Calculated properties

With r²SCAN, we obtain for Ca$_6$Pd$_2$Sn (space group Immm, no. 71) a Pd 4d electron count per atom (filled states) of 9.7, a mean energy of the filled palladium 4d states measured from the Fermi level of -3.01 eV, a Sn 5s electron count per atom (filled states) of 1.8, a mean energy of the filled tin 5s states measured from the Fermi level of -7.10 eV, a Sn 5p electron count per atom (filled states) of 4.3 and a mean energy of the filled tin 5p states measured from the Fermi level of -1.69 eV.

Calculations on La$_3$FeBi (space group R3m, no. 160) with r2SCAN+rVV10 yield a net magnetization of 0.0 μB/atom.

With r²SCAN, we obtain for SrPtAl (space group P4/nmm) a λ at the reflectance dip of 390 nm and a reflectivity at the dip wavelength of 30 %.

Calculations on Rb$_4$I$_3$Br (space group Cmmm, no. 65) with r2SCAN+rVV10 yield a conduction-band effective mass of 0.36 m_0.

With r²SCAN, we obtain for CaLaZn$_3$ (space group Cmcm, no. 63) a rigidity modulus of 16.3 GPa, a modulus of elasticity of 43.3 GPa, a Poisson's ratio of 0.33, a mass density of 5.15 g/cm3, a bulk modulus −V(∂P/∂V) of 38.0 GPa and a universal anisotropy index A^U of 1.3.

With r2SCAN+U, we obtain for Li$_6$NiCo(CO$_3$)$_2$(PO$_4$)$_2$ (space group Pm, no. 6) an average volume of lithium atoms by Bader partitioning of 3.4 Å³, an average volume of nickel atoms by Bader partitioning of 9.1 Å³, an average volume of cobalt atoms by Bader partitioning of 9.3 Å³, an average volume of carbon atoms by Bader partitioning of 3.4 Å³, an average volume of phosphorus atoms by Bader partitioning of 2.7 Å³ and an average volume of oxygen atoms by Bader partitioning of 14.9 Å³.

With r²SCAN, we obtain for LiNiGa (space group P6$_3$/mmc, no. 194) a Ni 3d electron count per atom (filled states) of 8.9, a mean energy of the filled nickel 3d states measured from the Fermi level of -1.81 eV, a Ga 4s electron count per atom (filled states) of 1.3, a mean energy of the filled gallium 4s states measured from the Fermi level of -6.72 eV, a Ga 4p electron count per atom (filled states) of 2.6 and a mean energy of the filled gallium 4p states measured from the Fermi level of -2.95 eV.

Calculations on RbCuUSe3 (space group Cmcm) with r2SCAN+rVV10 yield a hole effective density of states (Nv) at 300 K of 1.7e+20 per cm³, a separation of the two highest valence bands in the VBM spin channel of 0.01 eV and a magnitude of the VBM offset between spin channels of 0.58 eV.

Calculations on Fe$_4$Ni$_3$ (space group P6/mmm, no. 191) with r²SCAN yield a formation energy per atom of 0.0 eV atom⁻¹.

Calculations on SrCa$_3$Au$_2$ (space group C2/m, no. 12) with r²SCAN yield a plasma frequency of 2.75 eV, an rms band velocity at the Fermi level of 3.74 ×10⁵ m/s, a product of resistivity and mean free path of 26.6 ×10⁻¹⁶ Ω m², a minimum plasma energy ħω_p of 2.62 eV, a maximum Drude plasma frequency of 2.99 eV and a product of bulk resistivity and mean free path (ρ$_{0λ}$) along the optimal axis of 22.6 ×10⁻¹⁶ Ω m².

With r²SCAN, we obtain for CsPb2F7 (space group Cmmm) a Cs 5p electron count per atom (filled states) of 6.0, a mean energy of the filled cesium 5p states measured from the Fermi level of -6.64 eV, a Pb 6s electron count per atom (filled states) of 1.4, a mean energy of the filled lead 6s states measured from the Fermi level of -5.97 eV, a Pb 6p electron count per atom (filled states) of 0.7 and a mean energy of the filled lead 6p states measured from the Fermi level of -4.99 eV.

With r²SCAN, we obtain for Sc3Al2Ge4 (space group C2/m) a real part of the dielectric function at 633 nm of 6.5 and an imaginary relative permittivity (2nk) at 633 nm of 25.